First-principles data

Task: estimate the HISS result for interstitial O near the interface of Al2O3 on cation-terminated In0.5Ga0.5As(001) (9.0 Å into the In0.5Ga0.5As from interface 2, the lower cation-terminated (001) face of In0.5Ga0.5As against Al2O3, bonded to 1 As + 1 Ga at charge 0, bonded to 2 Ga + 2 In at charge -2) (remark: one site in one model; one charge is only metastable; its depth differs with its charge; the same calculation in HSE06 missed its lab check).
Answer: ε(0/-2) − E_VBM, In0.5Ga0.5As 1.35 eV